First-principles data

Crystal  System  Method  Remark  Reaction threshold energy from thermochemistry at 0 K [eV]
gas-phase ion-pair formation e⁻ + SiF3(OPh) → SiF3⁻ + OPh⁺ + e⁻  -  r2SCAN-D4//ωB97X-D3(BJ)  not checked against measurements  10.87
gas-phase dissociative electron attachment e⁻ + AlMe2(StBu) → AlMe(StBu) + CH3⁻  -  PBE0-D3(BJ)//ωB97X-D3(BJ)  not checked against measurements  3.38
gas-phase dissociative electron attachment e⁻ + WPhCl5 → WPhCl4⁻ + Cl  -  r2SCAN-D4//ωB97X-D3(BJ)  not checked against measurements  -0.69
Mn(OH)<sub>2</sub>⁻ formation by electron attachment to gas-phase MnO(OH)<sub>2</sub> with loss of a neutral oxygen atom  -  ωB97M-V//ωB97X-D3(BJ)  not checked against measurements; unsure, as CCSD(T) disagrees  2.01
gas-phase dissociative electron attachment e⁻ + Ti(CF3)(OMe)3 → Ti(CF3)(OMe)2⁻ (rearranged) + OCH3  -  B2GP-PLYP-D3(BJ)//ωB97X-D3(BJ)  not checked against measurements  2.00
gas-phase ion-pair formation e⁻ + Ru(CO)4(OH2) → Ru(CO)3(OH2)⁻ (as loosely held pieces) + CO⁺ + e⁻  -  B2GP-PLYP-D3(BJ)//ωB97X-D3(BJ)  not checked against measurements  13.75
the gas-phase dissociative ionization e⁻ + GaMe(OH) → GaMe⁺ + OH + 2 e⁻  -  ωB97M-V//ωB97X-D3(BJ)  not checked against measurements  10.65
the gas-phase ion-pair formation e⁻ + B(OEt)2 → B(OEt)⁻ (as loosely held pieces) + OEt⁺ (rearranged) + e⁻  -  ωB97M-V//ωB97X-D3(BJ)  not checked against measurements  8.88
the gas-phase ion-pair formation e⁻ + WO2(OMe)2 → WO(OMe)2⁺ + O⁻ + e⁻  -  ωB97M-V//ωB97X-D3(BJ)  not checked against measurements  12.62
gas-phase dissociative electron attachment e⁻ + InH2(NHMe) → InH2 + NHMe⁻  -  r2SCAN-D4//ωB97X-D3(BJ)  not checked against measurements  2.47
gas-phase DEA channel AlF<sub>3</sub>(thf) + e⁻ → AlF<sub>3</sub>⁻ + THF  thf: tetrahydrofuran  r2SCAN-D4//ωB97X-D3(BJ)  not checked against measurements  0.63
gas-phase dissociative ionization e⁻ + OEt → HCHO⁺ + CH3 + 2 e⁻  parent molecule: ethoxyl radical  PBE0-D3(BJ)//ωB97X-D3(BJ)  not checked against measurements; a structure keeps a stray imaginary mode  11.43
the gas-phase dissociative electron attachment e⁻ + TaCl4(OH) → TaCl3(OH)⁻ + Cl  -  ωB97M-V//ωB97X-D3(BJ)  not checked against measurements; far from the other functionals; spin-contaminated  2.08
the gas-phase dissociative electron attachment e⁻ + BF3(OMe2) → BF2(OMe2) + F⁻  -  B2GP-PLYP-D3(BJ)//ωB97X-D3(BJ)  not checked against measurements  4.01
the gas-phase dissociative electron attachment e⁻ + ZrCpCl → ZrCp⁻ + Cl  -  PBE0-D3(BJ)//ωB97X-D3(BJ)  not checked against measurements  4.86
GaI⁻ formation by electron attachment to gas-phase GaHI with loss of a neutral hydrogen atom  -  PBE0-D3(BJ)//ωB97X-D3(BJ)  not checked against measurements  0.50